Computed values

## zinc-blende ZnSe (space group F-43m), Cl on Se's site next to a vacancy of Zn, charge -1, atom: Zn with 3 Se at 2.43 to 2.44 Å and 1 Cl at 2.48 Å, 2.5 Å from the defect
r2SCAN results
QTAIM atomic charge of Zn in the ground state: 0.86 e
shift in the QTAIM atomic charge of Zn from its value in the defect-free crystal: 0.06 e

## hydroxylated wurtzite ZnO(0001), with 5.6 bridging OH per nm², surface Zn atom (bonded to 3 O, and to N of the adsorbate; 1.0 Å below the adsorbate-free surface's top heavy atom) beside the adsorbed product of the step O-H* + Ta(NMe2)5 → O-Ta(NMe2)4* + HNMe2, coverage 0.92 per nm²
r2SCAN on r2SCAN+rVV10 geometries results
remark: the slab has an unscreened polarization field; the product may have lower forms
atoms-in-molecules (AIM) charge on Zn in the ground state: 1.26 e
Bader charge on Zn in the core-hole state, including the charge of the hole: 1.82 e

## an extra Zn atom in amorphous Ta40W35Si25, relaxed from the largest voids, mean over sites
r2SCAN results
remark: a learned potential made the glass
net Bader charge on Zn at the saddle point of the lowest-barrier jump: -0.46 e
Bader atomic volume of Zn at the saddle point of the lowest-barrier jump: 14.0 Å³
magnetic moment of Zn at the saddle point of the lowest-barrier hop: 0 Bohr magnetons
nearest-neighbour distance of Zn at the saddle point of the lowest-barrier hop: 2.29 Å

## OH-terminated amorphous InGaZnO₄ (6.9 OH nm⁻²), surface Zn atom (bonded to 4 O; 2.6 Å below the adsorbate-free surface's top heavy atom) beside the adsorbed product of the step O-H* + O-AlEt2* → (O)2AlEt* + C2H6 (earlier: AlEt3 monomer binds at O-H and loses Et as C2H6), coverage 0.86 per nm²
r2SCAN on r2SCAN+rVV10 geometries results
remark: one small patch, and a learned potential made the glass; the surface is metastable, as it has a lower form; the product may have lower forms
atoms-in-molecules (AIM) charge on Zn in the ground state: 1.30 e
Bader charge on Zn in the core-hole state, including the charge of the hole: 1.90 e

## Al₃Ni₂ (space group P3̄m1), vacancy-mediated Zn diffusion, on Ni's site, paired with a vacancy of Ni
r2SCAN results
Bader charge on Zn in the most stable configuration: -1.45 e
m_Zn, lowest-energy state: 0 Bohr magnetons
relaxation volume in the lowest-energy state: 3.4 Å³
d_min(Zn-Al) in the lowest-energy configuration: 2.53 Å
d_min(Zn-Ni) in the lowest-energy configuration: 2.70 Å

## substitutional Zn on the Ti site in amorphous Ti₄₇N₃₃O₂₀, mean over sites
r2SCAN results
remark: a learned potential made the glass
Bader charge on the Zn atom: 1.06 e
volume enclosed by the zero-flux surfaces around Zn: 9.6 Å³
Zn magnetic moment: 0 Bohr magnetons
minimum interatomic distance to Zn: 2.01 Å